Simulation summary

Q: What does r²SCAN give for an O atom (bonded to 1 In and 2 Ga; 2.85 Å from the defect) at interstitial H (charge -1; as H on metal; nearest metals In at 1.8 Å, In at 2.0 Å, Ga at 3.0 Å, Ga at 3.0 Å and In at 3.1 Å) in amorphous InGaZnO4 (remark: not checked against measurements; a learned potential made the glass; usually not the lowest form at this charge; includes a lasting rearrangement of the glass; without the cell's charged background, about 0.2 eV higher per unit of positive charge; with the core hole its sign may differ)?
A: The initial-state oxygen 1s core-electron binding energy minus its mean value in the film without defects is 0.14 eV and the defect-induced initial-state shift in the O 1s binding energy of the same atom is -0.28 eV.